Formula  Space group  Functional  Remark  Calculated E_gap [eV]
KAs4O6N3  P6/mmm  HSE06 hybrid DFT  -  4.0
Mo3Mn3B8  Pmm2  r2SCAN meta-GGA  -  0.0
Al2GaPr2Ge  Pmm2  r2SCAN+rVV10  4f levels left out  0.0
Ca4Zr4Ge7O28C  P1  HSE06 hybrid DFT  -  5.7
V4NaO8  Cm  HSE06 hybrid DFT  -  1.3
NaGe26Te27  Fm-3m  HSEsol  -  0.0
Bi2Mg2Sr  P-3m1  HSE06 hybrid DFT  -  1.1
Ho3TlTe2  Immm  HSE06 hybrid DFT  4f levels left out  0.0
PbGe3Te4  Pm-3m  r2SCAN+rVV10  -  0.0
CuC3H6S3I  P-1  HSE06 hybrid DFT  -  2.1
ReMo3Sc17O36  P1  HSE06 hybrid DFT  -  1.7
Be16Si15CAs32  I-4  r2SCANh  -  1.7
Ni2Te4Br  Cmcm  HSE06 hybrid DFT  -  0.0
Ti2Si3  Pmmn  r2SCAN meta-GGA  -  0.0
NdAg3Te3  R-3  HSE06 hybrid DFT  4f levels left out  1.6
CsSbTeO6  P312  HSE06 hybrid DFT  -  4.6
SnHgCu2Se3S  Cm  HSE06 hybrid DFT  -  0.5
Sn3SrSe4  Pm  DD-r2SCANH with spin-orbit coupling  -  1.0
BaRh2Ge4S6  Pbca  G0W0 with spin-orbit coupling  -  2.1
C4O2N10  P212121  HSE06 hybrid DFT  -  3.3
InBiO4  P2/c  HSE06 hybrid DFT  -  1.3
Ge7WF32  R3m  optB86b-vdW  -  0.0
Zn9Pd2Sr  I41/amd  HSE06 hybrid DFT  -  0.0
TiMgN2  R-3m  DD-RSH-CAM  -  1.4